When the tantalum nickel boride TaNiB4 in No. 65 is calculated with WC (remark: doubtful: it includes the strain energy of another functional's geometry), the formation enthalpy is -0.30 eV atom⁻¹.
We ran DFT-LDA on BaSrBiVO6 in No. 146 and found that its formation enthalpy is -2.69 eV atom⁻¹.
We ran r²SCAN on the lanthanum bismuth selenide La3BiSe3 in No. 12 and found that its formation enthalpy is -1.96 eV atom⁻¹.
We ran DFT-LDA on Ca2AlGeP in No. 11 (remark: doubtful: it includes the strain energy of another functional's geometry) and found that its formation enthalpy is -0.84 eV atom⁻¹.
When WNi2 in Cmcm is calculated with DFT-LDA, the formation enthalpy is -0.13 eV atom⁻¹.
When the zinc mercury oxide ZnHg2O3 in No. 9 is calculated with TM (remark: doubtful: it includes the strain energy of another functional's geometry), the formation enthalpy is -0.63 eV atom⁻¹.
We ran DFT-LDA on LaAlSn intermetallic in No. 187 and found that its formation enthalpy is -0.65 eV atom⁻¹.
We ran optB88-vdW on Cu2VTeS3 in No. 8 (remark: doubtful: it includes the strain energy of another functional's geometry) and found that its formation enthalpy is -0.52 eV atom⁻¹.
We ran r2SCAN+rVV10 on the scandium cobalt aluminum silicide Sc3CoAl3Si2 in No. 189 and found that its formation enthalpy is -0.76 eV atom⁻¹.
When the zinc bismuth iodide ZnBiI in No. 63 is calculated with PET-OMat-S+D3(BJ) (machine-learned potential), the formation enthalpy is -0.30 eV atom⁻¹.
We ran MS-B86bl on Zr3BN in No. 155 (remark: doubtful: it includes the strain energy of another functional's geometry) and found that its formation enthalpy is -0.91 eV atom⁻¹.
When the lanthanum yttrium aluminum sulfide La3YAl4S12 in No. 6 is calculated with rSCAN (remark: doubtful: it includes the strain energy of another functional's geometry), the formation enthalpy is -1.86 eV atom⁻¹.
We ran HSE on the cadmium mercury zinc sulfide CdHg2Zn2S5 in No. 119 and found that its formation enthalpy is -0.63 eV atom⁻¹.
We ran GGA-PBEsol on In3AlPSb3 in No. 38 and found that its formation enthalpy is -0.10 eV atom⁻¹.
When Sc3Hf2ZrNi6 intermetallic in No. 12 is calculated with PET-OMat-S (machine-learned potential), the formation enthalpy is -0.46 eV atom⁻¹.
When CoRh2Pt intermetallic in No. 119 is calculated with SevenNet-l3i5 (machine-learned potential), the formation enthalpy is 0.02 eV atom⁻¹.
We ran HSE on Ba3BeN2S in No. 123 and found that its formation enthalpy is -1.00 eV atom⁻¹.
When InAg2Bi in Pmmn is calculated with HSE, the formation enthalpy is 0.05 eV atom⁻¹.
We ran optB88-vdW on K2SbBr5 in No. 5 (remark: doubtful: it includes the strain energy of another functional's geometry) and found that its formation enthalpy is -1.44 eV atom⁻¹.
We ran HSE on BaBe2PAs in No. 107 and found that its formation enthalpy is -0.79 eV atom⁻¹.
We ran SCAN+rVV10 on VSn2Se4Te2 in No. 12 (remark: not the ground state) and found that its formation enthalpy is -0.34 eV atom⁻¹.
We ran SevenNet-0 (machine-learned potential) on Ge3Si5 in No. 121 and found that its formation enthalpy is -0.01 eV atom⁻¹.
When HgNi intermetallic in No. 221 is calculated with RPA@PBEsol (remark: doubtful: it includes the strain energy of another functional's geometry), the formation enthalpy is 0.13 eV atom⁻¹.
We ran rMS-RPBEl on the hafnium zirconium tantalum nitride HfZr2TaN4 in No. 10 (remark: doubtful: it includes the strain energy of another functional's geometry) and found that its formation enthalpy is -1.40 eV atom⁻¹.
We ran HSE on Zr2W in C2/m and found that its formation enthalpy is 0.15 eV atom⁻¹.
We ran PET-OMat-S (machine-learned potential) on the calcium silver zinc silicide CaAgZnSi2 in No. 119 and found that its formation enthalpy is -0.31 eV atom⁻¹.
When SrMgCuGa intermetallic in No. 160 is calculated with MACE-MPA-0 (machine-learned potential), the formation enthalpy is -0.21 eV atom⁻¹.
We ran GGA-PBEsol on BaSr3Pd intermetallic in No. 221 and found that its formation enthalpy is -0.25 eV atom⁻¹.
When MgZn2Se2Te in No. 156 is calculated with HSE, the formation enthalpy is -0.88 eV atom⁻¹.
We ran r2SCAN+rVV10 on the lead cadmium telluride Pb4CdTe5 in No. 139 (remark: doubtful: it includes the strain energy of another functional's geometry) and found that its formation enthalpy is -0.47 eV atom⁻¹.
When Ru2Al3 intermetallic in No. 164 is calculated with r2SCAN-L, the formation enthalpy is -0.48 eV atom⁻¹.
When the lithium scandium arsenide Li3ScAs2 in No. 164 is calculated with r²SCAN, the formation enthalpy is -1.07 eV atom⁻¹.